DFT (r2SCAN) run on Nb at the Σ5 (210)[001] symmetric tilt grain boundary in fcc Ir, most stable site, one solute atom per 0.83 nm² finished: distance from the Nb solute to the nearest Ir atom = 2.80 Å, net Bader charge of the Nb solute = 1.62 e, Voronoi volume V_V of solute Nb = 17.0 Å³